Compound, Symmetry, Case, Functional, Result
Ru2CoPdSi8, R-3m, -, LDA, density of states N(E) averaged over approximately EF ± 0.4 eV 0.406 states/eV per atom
Ta3Ti2WN6, P3, "+2.4% biaxial strain in the (0001) plane, other dimensions held", LDA, density of states N(E) averaged over approximately EF ± 0.4 eV 0.137 states/eV per atom; strain-induced change in total energy 29.18 meV per atom; average in-plane stress (tensile positive) 17.37 GPa
NaNb4O5F, P4/mmm, -, WC, density of states N(E) averaged over approximately EF ± 0.4 eV 0.239 states/eV per atom
TaNbP2, P-6m2, -, GGA-PBE, density of states N(E) averaged over approximately EF ± 0.4 eV 0.242 states/eV per atom
Sr2RuSnO6, P4/mbm, -, GGA-PBE, density of states N(E) averaged over approximately EF ± 0.4 eV 0.269 states/eV per atom; degree of spin polarisation around EF -48.46 %; max. atomic spin moment ms 1.390 μ_B; energy relative to the I4/m ordering -28.52 meV per atom
FeYAsS, P4/nmm, no spin, PW91, density of states N(E) averaged over approximately EF ± 0.4 eV 0.583 states/eV per atom
Sn4S5Se3, P3m1, on the lattice of Mo4S5Se3, optB88-vdW, density of states N(E) averaged over approximately EF ± 0.4 eV 0.512 states/eV per atom
TaSiGe2, P3m1, -, GGA-PBEsol, density of states N(E) averaged over approximately EF ± 0.4 eV 0.590 states/eV per atom